hexagonal pentatitanium trisilicide, DFT-r2SCAN optimised crystal structure
functional: LAK + Boltzmann transport with a constant mean free path
remark: the same calculation in r2SCAN missed its lab check
apparent charge-carrier density from the modulus of the mean Hall constant at 295 K: 10.6 ×10²² cm⁻³
μ_Hall/ℓ (T = 295 K, MFP ℓ in nm): 0.267 cm² V⁻¹ s⁻¹

amorphous sp²-bonded BN, one Kr atom, at one cell's lowest site, centred 3.07 Å from the nearest atom of the undisturbed glass, closest contact Kr to B 3.14 Å, at rest
functional: r2SCAN+rVV10
remark: the glass is a bond-switching model
highest harmonic frequency of the guest (host atoms fixed): 100 cm-1
harmonic vibrational frequency of the guest's 2nd highest mode with the glass atoms frozen: 40 cm-1
3rd largest harmonic wavenumber of the guest species with the host immobilized: 40 cm-1

amorphous Si3N4 with 4.3×10¹⁴ cm⁻² NH2 and 4.3×10¹⁴ cm⁻² NH, reaction BuSH → SBu* + H* (by S-H scission, opening one of the surface's Si-N bonds; BuSH = butanethiol), 1.16 nm² surface unit cell
functional: r2SCAN+rVV10
remark: not checked against measurements; its edge-sharing tetrahedra may be unusually reactive; one patch of a glass that a learned potential made; the slab has a lower form
ΔEr for forming the adsorbed products from the non-interacting reactants: -0.73 eV

clean silicon (001) 2×1 surface under an equibiaxial in-plane strain of −3.0%, reaction Ge2H6(g) → GeH3* + GeH3* (dissociative adsorption; the two halves go to facing atoms of two dimer rows) at whichever two nearby dimer atoms give the lowest path (bare Si and bare Si), surface cell area 2.22 nm²
functional: rev-vdW-DF2//r2SCAN+rVV10
remark: r2SCAN+rVV10 missed its lab check on barriers; a state with two lone dangling bonds may have a lower, spin-polarized form
energy barrier measured from the adsorbed state: 0.67 eV
ETS − E(separated reactants): 0.00 eV
barrier for the reverse reaction: 1.61 eV
overall kinetic barrier (largest cumulative energy climb between any state and a later one): 0.67 eV